Simulation summary

r2SCAN0 gives BiSbSeTe$_2$ [P2/m] (remark: doubtful: it includes the strain energy of another functional's geometry) an energy of mixing from Sb2SeTe2 and Bi2SeTe2 in the R-3m structure of 1.687 meV/atom.

r2SCAN+D3(BJ) gives BiSb$_3$Se$_2$Te$_4$ [Pm] an energy of mixing from Sb2SeTe2 and Bi2SeTe2 in the R-3m structure of 2.141 meV/atom.